Computed values

[r²SCAN] amorphous In-Ga-Zn oxide (In:Ga:Zn = 1:4:1), Ga atom (neighbours O at 1.86, 1.86, 1.93, 1.95 and 1.98 Å; nearest metal In at 2.99 Å; 2.12 Å from the defect) at an O vacancy (charge +1; the missing O was bonded to 1 In and 3 Ga; nearest metals Ga at 1.8 Å, Ga at 2.1 Å, Ga at 2.5 Å, In at 2.5 Å and Ga at 3.2 Å) (remark: not checked against measurements; a learned potential made the glass; this method's Ga and In couplings were 30 to 70% too small in two measured radicals; the isotropic part lacks core polarization; this form is never the stable one in HSE06): isotropic hyperfine parameter for ⁶⁹Ga = 4.7 MHz, ⁶⁹Ga principal hyperfine coupling (smallest in magnitude) = 1.2 MHz, intermediate-magnitude ⁶⁹Ga A-tensor principal component = 1.7 MHz, principal ⁶⁹Ga HFCC (largest in magnitude) = 11.2 MHz
[PBEsol] zinc-blende GaAs (F-43m), Hf on Ga's site, charge +1 (remark: from a small supercell, whose images affect the defect strongly): radial distance R of the 4 nearest As atoms from Hf = 2.56 Å, force constant k of the Hf–As stretch (4 nearest As atoms) = 8.6 eV/Å²
[r2SCAN+rVV10] (0001)-oriented wurtzite-type Al0.75Sc0.25N between Zr-terminated ZrB2(0001) electrodes at zero bias, 8 cation planes thick, ordered alloy with zigzag chains of the rarer cation, AlB2-type ZrB2 strained to fit the film, abrupt single-domain model, at the interface that the polarization points away from (remark: not checked against measurements): area-normalised count of contacts from film nitrogen to electrode zirconium = 33.4 per nm², shortest contact distance between film N and electrode Zr atoms = 2.43 Å, average length of interfacial contacts between N atoms of the film and Zr atoms of the electrode = 2.53 Å, area-normalised count of contacts from film aluminum to electrode zirconium = 25.1 per nm², shortest contact distance between film Al and electrode Zr atoms = 3.00 Å, average length of interfacial contacts between Al atoms of the film and Zr atoms of the electrode = 3.01 Å
[RPBE-D3//r2SCAN+rVV10] NF3 on amorphous Al2O3 with 7.2 OH/nm², not dissociated, surface concentration 0.90E14 cm-2 (remark: not checked against measurements; one small patch, and a learned potential made the glass; the surface is metastable, as it has a lower form): ΔE_ads (negative means binding) = -0.17 eV
[LAK with a full core hole on r2SCAN geometries] amorphous In-Ga-Zn oxide (In:Ga:Zn = 5:1:3), O atom (neighbours Zn at 1.96 Å (which has 4 O), Zn at 1.98 Å (4 O), In at 2.16 Å (5 O), In at 2.28 Å (6 O)), defect-free, quenched sample 3, 1 eV broadening, energy scale calibrated to ZnO's measured peak (remark: not checked against measurements; a learned potential made the glass): X-ray absorption cross-section σ at O K-edge peak 1 of 2 = 1.21 Mb, peak absorption cross section at the oxygen K edge (2nd peak out of 2) = 0.75 Mb
[ωB97M-V//ωB97X-D3(BJ)] the gas-phase dissociative electron attachment e⁻ + MoCl4I → MoCl3I⁻ + Cl (remark: not checked against measurements): thermodynamic energy threshold E_thr at 0 K = -1.29 eV
[r²SCAN] amorphous In-Ga-Zn oxide (In:Ga:Zn = 10:1:1), O atom (bonded to 4 In; 2.65 Å from the defect) at an O vacancy holding one H (charge -1; as H on metal; the missing O was bonded to 3 In; nearest metals In at 2.1 Å, In at 2.2 Å, In at 2.3 Å, In at 2.6 Å and In at 3.6 Å) (remark: not checked against measurements; a learned potential made the glass; it may ionize in a larger cell; metals trap two of the electrons, and in HSE06 such forms are almost never as stable as charge +1; without the cell's charged background, about 0.2 eV higher per unit of positive charge; with the core hole its sign may differ): initial-state O 1s core-level shift (CLS) from the mean O binding energy in the defect-free film = 0.26 eV, defect-induced initial-state shift in the O 1s binding energy of the same atom = 0.04 eV
[PBEsol] monoclinic (P21/c) ZrO2 with Ge on 6.25% of the cation sites, clamped to the polar phase's (001) plane at -1% biaxial strain, in its own lowest orientation, one quasi-random Zr30Ge2O64 cell (remark: not checked against measurements): film energy relative to the polar orthorhombic phase (Pca2_1) film = -37.1 meV per formula unit
[optB88-vdW//rev-vdW-DF2] orthorhombic Ni2Si (101) (Pnma), outer planes as cut: Ni/Si/Si/Ni at depths of 0.0/0.3/1.1/1.3 Å, axes: 5.0 × 3.7 × 7.0 Å (remark: not checked against measurements): workfunction = 4.7 eV [measured: Ni2Si (Pnma): work function 4.9 eV]
[LAK ΔSCF on r2SCAN geometries] a-InGaO (In:Ga = 2:1), In atom (with a share of the trapped electrons; neighbours O at 2.18, 2.18, 2.18 and 2.21 Å; nearest metal In at 2.82 Å; 1.88 Å from the defect) at an O vacancy holding one H (charge -1; as H on metal; the missing O was bonded to 2 In and 1 Ga; nearest metals In at 1.4 Å, In at 1.9 Å, Ga at 2.2 Å, In at 3.4 Å and In at 3.4 Å) (remark: not checked against measurements; a learned potential made the glass; metals trap two of the electrons, and in HSE06 such forms are almost never as stable as charge +1; without the cell's charged background, about 0.2 eV higher per unit of positive charge): EB(In 3d) − ⟨EB(In 3d, defect-free film)⟩ = -0.26 eV
[PBE0-D3(BJ)//ωB97X-D3(BJ)] gaseous Co(CO)4, name: tetracarbonylcobalt: VIE = 8.13 eV
[HSE06 on r2SCAN geometries] single interstitial Al atom in a-Si4O5N2, net charge 0, mean of per-cell minimum-energy sites (remark: not checked against measurements; a learned potential made the glass; charge or spin leaves the guest in some cells): formation energy with μ_Al set to the energy of an isolated Al atom = -3.13 eV